Compound; System; Functional; Remark; Core-level Pd 3d5/2 binding energy (from the Fermi level, calibrated to one measured line) [eV]; Core-level Pd 3d5/2 binding-energy shift (relative to the substrate's own line) [eV]
adsorbate-free Pd (111) facet; "surface Pd atom (bonded to 9 Pd, and to Xe of the adsorbate; level with the adsorbate-free surface's top heavy atom) beside reacted XeF2 (split into Xe (on Pd) and 2 × F (on Pd)), surface coverage 0.95 nm⁻²"; RPBE ΔSCF on r²SCAN+rVV10 geometries; "its lab check passed, but had no case like this; other products may be lower"; 334.90; -0.19